Simulation summary

1. Zn2SiGeN4 in Pc, monoclinic: PBEsol mean electron mass 0.26 m_e
2. SnSi3O8 in P2, monoclinic: PBE+D3 mean electron mass 0.35 m_e
3. Sn3SiS4Se4, freestanding sheet: PBE mean electron mass 0.34 m_e
4. HfTeO5 in Pnma, orthorhombic: LDA mean electron mass 0.56 m_e
5. HfTiNi2Sn2 in Pmn2_1, orthorhombic: WC (remark: doubtful) mean electron mass 0.67 m_e
6. Sn2SiGeO8 in I-4: PBE+D3 mean electron mass 0.19 m_e
7. YSc2GaAlN5 in Cm, monoclinic: PBEsol mean electron mass 0.36 m_e
8. GaScIn2O6 in R3, rhombohedral: PBEsol mean electron mass 0.28 m_e
9. spinel Sc2ZnO4: LDA mean electron mass 0.43 m_e
10. SnGeSSe in Pmc2_1, orthorhombic: LDA mean electron mass 0.33 m_e
11. In4Se3S in Cm, monoclinic, freestanding sheet, thickness 1 layer: LDA mean electron mass 0.19 m_e
12. CsKCd2Cl6 in Fm-3m, cubic: PBEsol mean electron mass 0.24 m_e
13. Al2GaBAs4 in P-42m, tetragonal: mBJ mean electron mass 0.25 m_e
14. Sc2TaNbO8 in Immm, orthorhombic: revPBE mean electron mass 0.93 m_e
15. Hf2SSe3 in C2/m: r2SCAN (remark: doubtful) mean electron mass 0.46 m_e
16. YTaO4 in I-4m2: MS2 (remark: doubtful) mean electron mass 0.50 m_e
17. WMoS4 in Pmmn, orthorhombic: r2SCAN+rVV10 (remark: doubtful) mean electron mass 0.69 m_e
18. SnWO5 in Pmc2_1, orthorhombic: PBE mean electron mass 0.75 m_e
19. ZnCd2WN4 in Pc, monoclinic: r2SCAN mean electron mass 0.75 m_e
20. B6N3AsP2 in P31m, trigonal: TPSS (remark: doubtful: the gap is so narrow that the bands may be inverted) mean electron mass 0.57 m_e
21. Ge2CO2 in I-4m2, sheet, 2 layers: PBE+D3(BJ) mean electron mass 0.31 m_e
22. matlockite-type BaFCl in P4/nmm: LDA mean electron mass 0.56 m_e
23. Bi2Br3I3 in Cm, monoclinic: PBE mean electron mass 0.46 m_e
24. SrCaSn2O6 in Fm-3m, cubic: WC mean electron mass 0.18 m_e